DFT results

RPBE at r2SCAN's lattice run on beta-gallium oxide in C2/m, beryllium–silicon complex (Be_{Ga}–Si_{Ga}), charge 0, at a 4-fold site of Ga, C1 symmetry, local vibrational mode: the 2nd highest of 4 (remark: its lab check passed, but had no case like this) finished: harmonic frequency = 866 cm-1
PBEsol ΔSCF on r2SCAN+rVV10 geometries run on (2×2)-O_hcp/Ru(0001) at θ_O = 0.25, C atom (in C4H11NSi; bonded to 3 H and C; 3.3 Å above the adsorbate-free surface's top heavy atom) of reacted SiH3(NEt2) (split into C4H11NSi (on O and Ru) and 2 × H (on Ru)), adsorbed at an areal density of 0.99/nm² (remark: not checked against measurements; other products may be lower; the hole is probably overscreened in this small cell) finished: core-level C 1s binding-energy shift (relative to C bonded to 3 H and C in gaseous SiH3(NEt2), after adding the adsorbate-free surface's work function) = -0.26 eV
r2SCAN on r2SCAN+rVV10 geometries run on TiN(111), with a full layer of O in the places of the next N, and H on one O in three, Cl atom (in Cl5Si2; bonded to Si; one of 5 alike) of the adsorbed product of the step O-H* + Si2Cl6 → O-Si(SiCl3)Cl2* + HCl (SiCl3 = trichlorosilyl), coverage 1.08 per nm² (remark: an idealized termination; the product may have lower forms) finished: Q_Bader of Cl (ground state) = -0.73 e, initial-state ΔBE(Cl 2p3/2) range across like atoms (max − min) = 0.39 eV
LAK on r2SCAN geometries run on non-crystalline InGaZnO4 formed by cooling at 270 kelvin per picosecond, Zn atom (bonded to 4 O; 2.65 Å from the defect) at interstitial H (charge -1; as a hydroxyl; nearest metals In at 2.4 Å, In at 2.6 Å, Zn at 2.6 Å, Zn at 2.8 Å and Ga at 2.9 Å) (remark: such values missed their lab check; a learned potential made the glass; it may ionize in a larger cell; metals trap two of the electrons, and in HSE06 such forms are almost never as stable as charge +1; includes a lasting rearrangement of the glass; the sign means little, as η is near 1) finished: ⁶⁷Zn quadrupole coupling constant (C_Q) = -25.4 MHz
r2SCAN on HSE06 geometries run on zinc-blende gallium arsenide, gallium–nitrogen complex (Ga_{As}–N_{As}), charge -1, spin 1/2, about C1 symmetry, nucleus: Ga with 4 Ga at 2.38 to 2.50 Å, part of the defect and with the most spin finished: Voronoi atomic spin population ρ = 0.228 electrons
LAK on r2SCAN geometries run on SiGe:Be (F-43m, N_Be = 3.7×10²⁰ cm⁻³, 1.56% of Si sites), ordered alloy, neutral dopants in a periodic supercell, undoped r2SCAN lattice parameters, without SOC (remark: not checked against measurements) finished: impurity potential seen by holes 0.26 eV from E_V at a crystal momentum transfer of 0.49 Å⁻¹ (rms matrix element × V_cell) = 73 eV Å³
rev-vdW-DF2 run on WSSe bilayer sliding from AbA BcB to AbA CaC stacking, lower layer S-W-Se and upper layer Se-W-S from the bottom, out-of-plane pressure of 4 GPa, stacking labeled bottom to top, anions in uppercase (remark: the same calculation in r2SCAN+rVV10 missed its lab check; sensitive to the choice of valence shells) finished: FK-model width of a shear domain boundary = 2.68 nm
ωB97X-D3(BJ) run on gaseous NbPhCl4⁺, doublet, cation of: tetrachloro(phenyl)niobium finished: centre-to-ligand Nb–C distance = 2.170 Å, min. Nb-Cl distance (centre to ligand) = 2.216 Å, max. central atom-ligand distance d(Nb-Cl) = 2.330 Å, smallest carbon–niobium–chlorine angle = 66 °, largest ∠C–Nb–Cl = 121 °, minimum Cl-Nb-Cl angle = 97 °